{"formula": "ScTe", "sg": "P6₃/mmc, no. 194", "case": "+3% [0001] uniaxial strain", "xc": "SCAN", "energy relative to the unstrained structure [meV atom⁻¹]": 3.651, "uniaxial stress (+ tensile, − compressive) [GPa]": 1.578}
{"formula": "NiSi3P4", "sg": "I-42m", "case": "+1.5% uniaxial strain along [110]", "xc": "PET-OMAD-S (machine-learned potential)", "energy relative to the unstrained structure [meV atom⁻¹]": 1.349, "uniaxial stress (+ tensile, − compressive) [GPa]": 1.773}
{"formula": "Ge₂InSbTe₅", "sg": "P3m1, no. 156", "case": "ε = +3% along [1-100], all other strain components zero", "xc": "rev-vdW-DF2", "energy relative to the unstrained structure [meV atom⁻¹]": 5.212, "uniaxial stress (+ tensile, − compressive) [GPa]": 1.821}
{"formula": "quartz (SiO₂)", "sg": "P3₂21, no. 154", "case": "+0.5% (0001) biaxial strain", "xc": "r²SCAN", "energy relative to the unstrained structure [meV atom⁻¹]": -0.008, "mean in-plane stress σ∥ (positive = tensile) [GPa]": 0.500}
{"formula": "ZnO", "case": "(0001) plane strained biaxially by +1.5%, remaining dimensions unchanged", "xc": "SevenNet-0 (machine-learned potential)", "energy relative to the unstrained structure [meV atom⁻¹]": 5.137, "mean in-plane stress σ∥ (positive = tensile) [GPa]": 4.301}
{"formula": "LaIr3", "sg": "R-3m", "case": "+0.8% biaxial strain in the (0001) plane", "xc": "PET-MAD-S 1.6 (machine-learned potential)", "energy relative to the unstrained structure [meV atom⁻¹]": 1.813, "mean in-plane stress σ∥ (positive = tensile) [GPa]": 1.932}
{"formula": "Hf₄ZrN₅", "sg": "R-3m, no. 166", "case": "(010) plane strained biaxially by +3%, remaining dimensions unchanged", "xc": "PET-OMAD-S (machine-learned potential)", "energy relative to the unstrained structure [meV atom⁻¹]": 36.02, "mean in-plane stress σ∥ (positive = tensile) [GPa]": 15.59}
{"formula": "ScBiAl2O6", "sg": "R3", "case": "-1.6% uniaxial strain along [0001]", "xc": "MACE-MPA-0 (machine-learned potential)", "energy relative to the unstrained structure [meV atom⁻¹]": 1.705, "uniaxial stress (+ tensile, − compressive) [GPa]": -3.192}
{"formula": "Hg₂STe", "sg": "P-4m2, no. 115", "case": "ε = +1.5% along [001], all other strain components zero", "xc": "PBEsol", "energy relative to the unstrained structure [meV atom⁻¹]": 0.970, "uniaxial stress (+ tensile, − compressive) [GPa]": 0.880}
{"formula": "In3GaPAs3", "sg": "R3m", "case": "-1.5% uniaxial strain along [11-20]", "xc": "GFN1-xTB (tight binding)", "energy relative to the unstrained structure [meV atom⁻¹]": 0.977, "uniaxial stress (+ tensile, − compressive) [GPa]": -0.803}
{"formula": "Ruddlesden-Popper Ba₂SnO₄", "sg": "I4/mmm, no. 139", "case": "+3% (001) biaxial strain", "xc": "PET-OMat-S (machine-learned potential)", "energy relative to the unstrained structure [meV atom⁻¹]": 15.16, "mean in-plane stress σ∥ (positive = tensile) [GPa]": 4.449}
{"formula": "Hf₂Zr₂TiN₅", "sg": "Immm, no. 71", "case": "-2% (010) biaxial strain", "xc": "PET-OMat-S (machine-learned potential)", "energy relative to the unstrained structure [meV atom⁻¹]": 17.04, "mean in-plane stress σ∥ (positive = tensile) [GPa]": -12.53}
{"formula": "Pb₂ZrTiO₆", "sg": "P4mm, no. 99", "case": "-3% (001) biaxial strain", "xc": "PET-OMat-S (machine-learned potential)", "energy relative to the unstrained structure [meV atom⁻¹]": 7.787, "mean in-plane stress σ∥ (positive = tensile) [GPa]": -2.714}
{"formula": "Sn2GeSeTe2", "sg": "P-3m1", "case": "-1.5% biaxial strain in the (10-10) plane, other dimensions held", "xc": "LDA", "energy relative to the unstrained structure [meV atom⁻¹]": 5.552, "mean in-plane stress σ∥ (positive = tensile) [GPa]": -2.234}
{"formula": "BiSbSTe₂", "sg": "Cm, no. 8", "case": "+0.8% (100) biaxial strain", "xc": "PBE+D3(BJ)", "energy relative to the unstrained structure [meV atom⁻¹]": 0.841, "mean in-plane stress σ∥ (positive = tensile) [GPa]": 0.574}
{"formula": "Zr₃TiO₈", "sg": "Amm2, no. 38", "case": "ε = -1.5% along [100], all other strain components zero", "xc": "rigid-ion Morse (force field)", "remark": "doubtful", "energy relative to the unstrained structure [meV atom⁻¹]": 3.572, "uniaxial stress (+ tensile, − compressive) [GPa]": -7.210}
{"formula": "CaPbHfTiO₆", "sg": "I-4, no. 82", "case": "-1% (110) biaxial strain", "xc": "PBE", "energy relative to the unstrained structure [meV atom⁻¹]": 3.047, "mean in-plane stress σ∥ (positive = tensile) [GPa]": -3.660}
{"formula": "InGa₃AlSb₅", "sg": "R3m, no. 160", "case": "+1% (0001) biaxial strain", "xc": "PBE", "energy relative to the unstrained structure [meV atom⁻¹]": 1.725, "mean in-plane stress σ∥ (positive = tensile) [GPa]": 0.927}
{"formula": "MgZnSe₂", "sg": "P3m1, no. 156", "case": "+1.6% (0001) biaxial strain", "xc": "vdW-DF-cx", "energy relative to the unstrained structure [meV atom⁻¹]": 3.771, "mean in-plane stress σ∥ (positive = tensile) [GPa]": 1.363}
{"formula": "Fe", "sg": "I4/mmm, no. 139", "case": "+1% (001) biaxial strain", "xc": "MACE-MPA-0 (machine-learned potential)", "remark": "doubtful", "energy relative to the unstrained structure [meV atom⁻¹]": 0.561, "mean in-plane stress σ∥ (positive = tensile) [GPa]": 0.766}
{"formula": "PtIr₂Al₆", "sg": "Pmmm, no. 47", "case": "+0.5% (001) biaxial strain", "xc": "PET-OMAD-S (machine-learned potential)", "energy relative to the unstrained structure [meV atom⁻¹]": 0.910, "mean in-plane stress σ∥ (positive = tensile) [GPa]": 1.688}
{"formula": "TiGeO4", "sg": "P-421m", "case": "-2.25% biaxial strain in the (001) plane", "xc": "PBE", "energy relative to the unstrained structure [meV atom⁻¹]": 11.61, "mean in-plane stress σ∥ (positive = tensile) [GPa]": -7.994}
{"formula": "GeBiSbTe₄", "sg": "P2, no. 3", "case": "-1.2% (001) biaxial strain", "xc": "SevenNet-l3i5 (machine-learned potential)", "energy relative to the unstrained structure [meV atom⁻¹]": 1.006, "mean in-plane stress σ∥ (positive = tensile) [GPa]": -0.405}
{"formula": "Na₅AgF₆", "sg": "P2/m, no. 10", "case": "+2.4% [100] uniaxial strain", "xc": "PBE", "energy relative to the unstrained structure [meV atom⁻¹]": 1.237, "uniaxial stress (+ tensile, − compressive) [GPa]": 1.403}
{"formula": "SiGe", "sg": "P-6m2, no. 187", "case": "+2.4% (10-10) biaxial strain", "xc": "GFN1-xTB (tight binding)", "energy relative to the unstrained structure [meV atom⁻¹]": 12.02, "mean in-plane stress σ∥ (positive = tensile) [GPa]": 3.349}
{"formula": "L10 AuAg", "case": "-0.5% (100) biaxial strain", "xc": "SevenNet-l3i5 (machine-learned potential)", "energy relative to the unstrained structure [meV atom⁻¹]": 0.270, "mean in-plane stress σ∥ (positive = tensile) [GPa]": -0.473}
{"formula": "MgZnO₂", "sg": "P3m1, no. 156", "case": "ε = +1.6% along [0001], all other strain components zero", "xc": "MACE-MPA-0 (machine-learned potential)", "energy relative to the unstrained structure [meV atom⁻¹]": 1.704, "uniaxial stress (+ tensile, − compressive) [GPa]": 2.779}
{"formula": "GaN", "case": "+1% [1-100] uniaxial strain", "xc": "PBE", "energy relative to the unstrained structure [meV atom⁻¹]": 0.970, "uniaxial stress (+ tensile, − compressive) [GPa]": 2.752}
{"formula": "CdZrCSe", "sg": "P3m1", "case": "-2% uniaxial strain along [0001]", "xc": "PBE", "energy relative to the unstrained structure [meV atom⁻¹]": 1.740, "uniaxial stress (+ tensile, − compressive) [GPa]": -1.086}
{"formula": "Ga₅P₂Bi₃", "sg": "Imm2, no. 44", "case": "-3% (100) biaxial strain", "xc": "PBE", "energy relative to the unstrained structure [meV atom⁻¹]": 15.79, "mean in-plane stress σ∥ (positive = tensile) [GPa]": -3.004}
{"formula": "ZrSnS₄", "case": "two-dimensional structure, uniaxial strain εyy = +0.75%, y in-plane and ⊥ shortest lattice vector", "xc": "PBEsol", "energy relative to the unstrained structure [meV atom⁻¹]": 0.330, "uniaxial stress as force per unit width (positive for tension) [N/m]": 0.413}
{"formula": "CsNiCl3-type CsCdBr₃", "case": "+1% [0001] uniaxial strain", "xc": "PET-OMAD-S (machine-learned potential)", "energy relative to the unstrained structure [meV atom⁻¹]": 0.285, "uniaxial stress (+ tensile, − compressive) [GPa]": 0.277}